First-principles data

Calculations on an O atom (of a hydroxyl; neighbours Ga at 1.88 Å (which has 4 O), Zn at 2.06 Å (5 O); H at 0.992 Å; 0.99 Å from the defect) at interstitial H (charge +1; as a hydroxyl; nearest metals Zn at 2.3 Å, Ga at 2.4 Å, Zn at 2.8 Å, In at 3.0 Å and Ga at 3.1 Å) in a-InGaZnO4 with r²SCAN with a full core hole (remark: such values missed their lab check; a learned potential made the glass; the structure isn't a minimum in HSE06; includes a lasting rearrangement of the glass) yield a shift of the onset of the O K-edge absorption (relative to the same atom without the defect) of 2.02 eV and a shift of the centroid of the O K-edge absorption (relative to the same atom without the defect) of 0.89 eV.